r2SCAN predicts that a (112)-oriented surface of O$_4$ScV (space group Cmcm, #63) (top layer O, then O, O and VO) has an outward shift δz of outer O atoms with respect to mid-slab of 0.53 Å.
r²SCAN with HSE06 band edges predicts that Cd on Cu's site in CuCdGaS3 (space group Cm) (in the growth that favours it most) has a ΔE$_f$(q = +1) with the Fermi energy at the VBM of -0.55 eV and a ΔE$_f$(q = 0) with the Fermi energy at the VBM of 0.84 eV.
r2SCAN predicts that the (001) surface of MgGa2V3O8 (space group C2/m) (ending in Mg over Ga, from the bulk band edges) has a valence band maximum below the vacuum level of 3.65 eV.
HSE06 predicts that interstitial Ni (Ni$_{\mathrm{i}}$) diffusion in zinc-blende AlAs (space group F$\bar{4}$3m, #216) (q = 0) has a migration barrier in all three dimensions of 0.48 eV.